Simulation summary

Compound; System; Functional; Remark; Ec,int from the path's maximum slope, forward direction [MV/cm]; Ec,int from the path's maximum slope, backward direction [MV/cm]
polar orthorhombic (Pca21) ZrO2 with Mg on 6.25% of the cation sites and Nb on 12.5% of the cation sites; stress-free, one quasi-random Zr26Nb4Mg2O64 cell, uniform polarization reversal through the tetragonal structure; r²SCAN; "the same calculation in r2SCAN+rVV10 missed its lab check; real films switch at far lower fields"; 6.2; 8.9
barium-doped Hf0.5Zr0.5O2 in the polar Pca2_1 phase, Ba on 6.25% of cation sites with compensating V_O on 3.12% of O sites; film orientation (001), biaxial strain +2%, one Hf15Zr15Ba2O62 SQS, switching path: uniform, via Pbcm, oxygen through the cation planes; LDA; "the same calculation in r2SCAN+rVV10 missed its lab check; real films switch at far lower fields"; 16.4; 16.7
zinc-doped ZrO2 in the polar Pca2_1 phase, Zn on 3.12% of cation sites with compensating V_O on 1.56% of O sites; ε = +2% (biaxial), (111) film, Zr31ZnO63 SQS supercell, uniform P reversal, spacer and polar layers trading places; LDA; "the same calculation in r2SCAN+rVV10 missed its lab check; real films switch at far lower fields"; 7.3; 5.4
yttrium-doped HfO2 in the polar Pca2_1 phase, Y on 12.5% of cation sites with compensating V_O on 3.12% of O sites; ε = 0% (biaxial), (111) film, Hf28Y4O62 SQS supercell, uniform P reversal, spacer and polar layers trading places; r2SCAN+rVV10; "this method missed its lab check; real films switch at far lower fields"; 9.1; 3.3
ZrO2 (Pca2₁) doped with Sn at 6.25% of the cation sublattice; ε = -2% (biaxial), (001) film, Zr30Sn2O64 SQS supercell, uniform P reversal, spacer and polar layers trading places; r2SCAN+rVV10; "this method missed its lab check; real films switch at far lower fields"; 11.7; 11.7
B and La co-doped wurtzite AlN (8.33% and 8.33% of cation sites, respectively); cell relaxed to zero stress, single Al40B4La4N48 SQS, all units switched together via the layered hexagonal phase; PBEsol; "the same calculation in r2SCAN+rVV10 missed its lab check; real films switch at far lower fields"; 31.1; 33.6
wurtzite AlN with Ga on 4.17% of the cation sites and La on 4.17% of the cation sites; stress-free, one quasi-random Al44Ga2La2N48 cell, uniform polarization reversal through the layered hexagonal structure; PBEsol; "the same calculation in r2SCAN+rVV10 missed its lab check; real films switch at far lower fields"; 29.2; 29.5
polar Pca2₁ phase of Hf0.5Zr0.5O2 with 6.25 cat.% Mg and 12.5 cat.% Ta; zero stress, single Hf13Zr13Ta4Mg2O64 SQS cell, homogeneous polarization switching with polar and spacer layers interchanged; r2SCAN+rVV10; "this method missed its lab check; another path to the same state is lower; real films switch at far lower fields"; 11.8; 11.1
gadolinium-doped HfO2 in the polar Pca2_1 phase, Gd on 6.25% of cation sites with compensating V_O on 1.56% of O sites; (111) thin film, in-plane biaxial strain +1%, one Hf30Gd2O63 quasirandom supercell, homogeneous ferroelectric switching with the path passing through the tetragonal polymorph; LDA; "the same calculation in r2SCAN+rVV10 missed its lab check; real films switch at far lower fields"; 12.7; 12.5
wurtzite ZnO doped with 8.33% Ca on the cation sites; Zn44Ca4O48 SQS (one configuration), (0001) film strained biaxially by 0%, homogeneous +P to -P or reverse switching through the layered hexagonal structure; PBEsol; "the same calculation in r2SCAN+rVV10 missed its lab check; real films switch at far lower fields"; 25.9; 25.8
wurtzite ZnO with Ca on 25% of the cation sites; (0001) film at -3% biaxial strain, one quasi-random Zn36Ca12O48 cell, uniform polarization reversal through the layered hexagonal structure; LDA; "the same calculation in r2SCAN+rVV10 missed its lab check; real films switch at far lower fields"; 34.4; 36.6
Li and Zr co-doped wurtzite GaN (8.33% and 16.7% of cation sites, respectively); cell relaxed to zero stress, single Ga36Zr8Li4N48 SQS, all units switched together via the layered hexagonal phase; r2SCAN+rVV10; "this method missed its lab check; real films switch at far lower fields"; 22.6; 24.8
Y-doped wurtzite AlN with Y on 25% of cation sites, filling adjacent (0001) planes one after another; zero stress, Al36Y12N48 supercell, homogeneous polarization switching via the layered hexagonal phase; LDA; "the same calculation in r2SCAN+rVV10 missed its lab check; real films switch at far lower fields"; 32.4; 32.3
Be and Sn co-doped wurtzite AlN (8.33% and 8.33% of cation sites, respectively); cell relaxed to zero stress, single Al40Be4Sn4N48 SQS, all units switched together via the layered hexagonal phase; LDA; "the same calculation in r2SCAN+rVV10 missed its lab check; real films switch at far lower fields"; 24.5; 25.6
Hf0.75Zr0.25O2 (Pca2₁) doped with Si at 6.25% of the cation sublattice; stress-free, one Hf23Zr7Si2O64 SQS, homogeneous ferroelectric reversal along the tetragonal-mediated path; r²SCAN; "the same calculation in r2SCAN+rVV10 missed its lab check; the tetragonal structure is distorted; real films switch at far lower fields"; 37.4; 13.5
vacancy-compensated, anion-doped Pca2₁ ZrO2 with N on 3.12% of anion sites and 1.56% of O sites empty; (111) film, 0% biaxial strain, Zr32O61N2 supercell, uniform polarization reversal via the tetragonal phase; PBEsol; "the same calculation in r2SCAN+rVV10 missed its lab check; real films switch at far lower fields"; 9.3; 6.6
calcium-doped Hf0.5Zr0.5O2 in the polar Pca2_1 phase, Ca on 6.25% of cation sites with compensating V_O on 3.12% of O sites; film orientation (111), biaxial strain +2%, one Hf15Zr15Ca2O62 SQS, switching path: uniform, via Pbcm, oxygen through the cation planes; LDA; "the same calculation in r2SCAN+rVV10 missed its lab check; real films switch at far lower fields"; 19.7; 18.9
polar Pca2₁ phase of HfO2 with 3.12 cat.% Sr and 6.25 cat.% Nb; fully relaxed, one Hf29Nb2SrO64 SQS, uniform shift-across (SA) switching path through Pbcm, O passing through the cation planes; PBEsol; "the same calculation in r2SCAN+rVV10 missed its lab check; real films switch at far lower fields"; 18.4; 19.5
lutetium-doped Hf0.5Zr0.5O2 in the polar Pca2_1 phase, Lu on 6.25% of cation sites with compensating V_O on 1.56% of O sites; film orientation (111), biaxial strain 0%, one Hf15Zr15Lu2O63 SQS, switching path: uniform, via Pbcm, oxygen through the cation planes; r2SCAN+rVV10; "this method missed its lab check; real films switch at far lower fields"; 18.1; 16.5
wurtzite AlN in which Ca replaces 6.25% of the cations and 2.08% of the N sites are left vacant for charge compensation; cell relaxed to zero stress, single Al45Ca3N47 SQS, all units switched together via the layered hexagonal phase; LDA; "the same calculation in r2SCAN+rVV10 missed its lab check; real films switch at far lower fields"; 24.4; 25.2
Hf0.75Zr0.25O2 (Pca2₁) doped with Ge at 6.25% of the cation sublattice; stress-free, one Hf23Zr7Ge2O64 SQS, homogeneous ferroelectric reversal along the tetragonal-mediated path; r²SCAN; "the same calculation in r2SCAN+rVV10 missed its lab check; real films switch at far lower fields"; 9.3; 10.4
wurtzite ZnO doped with 25% Be on the cation sites; Zn36Be12O48 SQS (one configuration), (0001) film strained biaxially by -2%, homogeneous +P to -P or reverse switching through the layered hexagonal structure; PBEsol; "the same calculation in r2SCAN+rVV10 missed its lab check; real films switch at far lower fields"; 39.1; 41.3
wurtzite GaN with In on 16.7% of the cation sites; (0001) film at 0% biaxial strain, one quasi-random Ga40In8N48 cell, uniform polarization reversal through the layered hexagonal structure; PBEsol; "the same calculation in r2SCAN+rVV10 missed its lab check; real films switch at far lower fields"; 42.2; 42.3
wurtzite GaN with Ca on 16.7% of the cation sites and Si on 16.7% of the cation sites; (0001) film at +2% biaxial strain, one quasi-random Ga32Ca8Si8N48 cell, uniform polarization reversal through the layered hexagonal structure; PBEsol; "the same calculation in r2SCAN+rVV10 missed its lab check; real films switch at far lower fields"; 33.6; 34.9